DFT results

Calculations on TiCuIn2 (space group P4/mmm) with r²SCAN yield an optical absorption per unit volume of a small spherical particle in water between 400 and 700 nm of 12 μm²/μm³ and an optical absorption per unit volume of a small spherical particle in water between 700 and 1350 nm of 6.2 μm²/μm³. With r²SCAN, we obtain for orthorhombic La2Pt3Ga (space group Fmmm) an optical absorption per unit volume of a small spherical particle in water between 400 and 700 nm of 16 μm²/μm³ and an optical absorption per unit volume of a small spherical particle in water between 700 and 1350 nm of 7.4 μm²/μm³. With r²SCAN, we obtain for RuIrO4 (space group Cmmm) an optical absorption per unit volume of a small spherical particle in water between 400 and 700 nm of 19 μm²/μm³ and an optical absorption per unit volume of a small spherical particle in water between 700 and 1350 nm of 13 μm²/μm³. Calculations on rhombohedral PtRhO2 (space group R-3m) with r²SCAN yield an optical absorption per unit volume of a small spherical particle in water between 400 and 700 nm of 15 μm²/μm³ and an optical absorption per unit volume of a small spherical particle in water between 700 and 1350 nm of 8.1 μm²/μm³. With r²SCAN, we obtain for NiRh2Zn (space group I-4m2) an optical absorption per unit volume of a small spherical particle in water between 400 and 700 nm of 10 μm²/μm³ and an optical absorption per unit volume of a small spherical particle in water between 700 and 1350 nm of 2.8 μm²/μm³. Calculations on Cu2ZnMnS4 (space group I-42m) with r²SCAN yield an optical absorption per unit volume of a small spherical particle in water between 400 and 700 nm of 6.5 μm²/μm³ and an optical absorption per unit volume of a small spherical particle in water between 700 and 1350 nm of 30 μm²/μm³. With r²SCAN, we obtain for tetragonal CaLaPd5Sb2 (space group P4/mmm) an optical absorption per unit volume of a small spherical particle in water between 400 and 700 nm of 21 μm²/μm³ and an optical absorption per unit volume of a small spherical particle in water between 700 and 1350 nm of 5.8 μm²/μm³. With r²SCAN, we obtain for ScIrGe (space group P-62m) an optical absorption per unit volume of a small spherical particle in water between 400 and 700 nm of 15 μm²/μm³ and an optical absorption per unit volume of a small spherical particle in water between 700 and 1350 nm of 4.5 μm²/μm³. With r²SCAN, we obtain for orthorhombic V3Rh3Ir2 (space group Immm) an optical absorption per unit volume of a small spherical particle in water between 400 and 700 nm of 6.7 μm²/μm³ and an optical absorption per unit volume of a small spherical particle in water between 700 and 1350 nm of 2.7 μm²/μm³. With r²SCAN, we obtain for rhombohedral BaSr2Ag2Sn2 (space group R-3m) an optical absorption per unit volume of a small spherical particle in water between 400 and 700 nm of 16 μm²/μm³ and an optical absorption per unit volume of a small spherical particle in water between 700 and 1350 nm of 2.3 μm²/μm³. With r²SCAN, we obtain for Ni5Pd3 (space group P4/mmm) an optical absorption per unit volume of a small spherical particle in water between 400 and 700 nm of 15 μm²/μm³ and an optical absorption per unit volume of a small spherical particle in water between 700 and 1350 nm of 2.9 μm²/μm³. With r²SCAN, we obtain for Y2Rh5Zn2Sb (space group P4/mbm) an optical absorption per unit volume of a small spherical particle in water between 400 and 700 nm of 17 μm²/μm³ and an optical absorption per unit volume of a small spherical particle in water between 700 and 1350 nm of 4.5 μm²/μm³. Calculations on Sr2Pt4InSb3 (space group P-4m2) with r²SCAN yield an optical absorption per unit volume of a small spherical particle in water between 400 and 700 nm of 26 μm²/μm³ and an optical absorption per unit volume of a small spherical particle in water between 700 and 1350 nm of 7.7 μm²/μm³. Calculations on hexagonal BaMn2Ga9 (space group P6/mmm) with r²SCAN yield an optical absorption per unit volume of a small spherical particle in water between 400 and 700 nm of 11 μm²/μm³ and an optical absorption per unit volume of a small spherical particle in water between 700 and 1350 nm of 4.1 μm²/μm³. Calculations on tetragonal Ta4NbCr (space group P4/mmm) with r²SCAN yield an optical absorption per unit volume of a small spherical particle in water between 400 and 700 nm of 13 μm²/μm³ and an optical absorption per unit volume of a small spherical particle in water between 700 and 1350 nm of 5.5 μm²/μm³. With r²SCAN, we obtain for monoclinic La4RuAg2 (space group C2/m) an optical absorption per unit volume of a small spherical particle in water between 400 and 700 nm of 19 μm²/μm³ and an optical absorption per unit volume of a small spherical particle in water between 700 and 1350 nm of 5.9 μm²/μm³. Calculations on tetragonal SrIr2GeAs (space group I4mm) with r²SCAN yield an optical absorption per unit volume of a small spherical particle in water between 400 and 700 nm of 18 μm²/μm³ and an optical absorption per unit volume of a small spherical particle in water between 700 and 1350 nm of 6.0 μm²/μm³. With r²SCAN, we obtain for orthorhombic Zr3NbIn2 (space group Cmmm) an optical absorption per unit volume of a small spherical particle in water between 400 and 700 nm of 11 μm²/μm³ and an optical absorption per unit volume of a small spherical particle in water between 700 and 1350 nm of 4.0 μm²/μm³. Calculations on tetragonal Ca4LaPd5 (space group P4/mmm) with r²SCAN yield an optical absorption per unit volume of a small spherical particle in water between 400 and 700 nm of 32 μm²/μm³ and an optical absorption per unit volume of a small spherical particle in water between 700 and 1350 nm of 4.5 μm²/μm³. Calculations on Sc5Zn4Al (space group P4/mmm) with r²SCAN yield an optical absorption per unit volume of a small spherical particle in water between 400 and 700 nm of 17 μm²/μm³ and an optical absorption per unit volume of a small spherical particle in water between 700 and 1350 nm of 4.8 μm²/μm³. With r²SCAN, we obtain for tetragonal NiRhIr2 (space group I-4m2) an optical absorption per unit volume of a small spherical particle in water between 400 and 700 nm of 6.9 μm²/μm³ and an optical absorption per unit volume of a small spherical particle in water between 700 and 1350 nm of 1.8 μm²/μm³. Calculations on orthorhombic Cu3Au2Ga (space group Cmmm) with r²SCAN yield an optical absorption per unit volume of a small spherical particle in water between 400 and 700 nm of 24 μm²/μm³ and an optical absorption per unit volume of a small spherical particle in water between 700 and 1350 nm of 1.8 μm²/μm³. With r²SCAN, we obtain for Cu5Si2S7 (space group Cc) an optical absorption per unit volume of a small spherical particle in water between 400 and 700 nm of 1.7 μm²/μm³ and an optical absorption per unit volume of a small spherical particle in water between 700 and 1350 nm of 3.6 μm²/μm³. With r²SCAN, we obtain for CuZnGa3 (space group C2/m) an optical absorption per unit volume of a small spherical particle in water between 400 and 700 nm of 6.6 μm²/μm³ and an optical absorption per unit volume of a small spherical particle in water between 700 and 1350 nm of 1.8 μm²/μm³.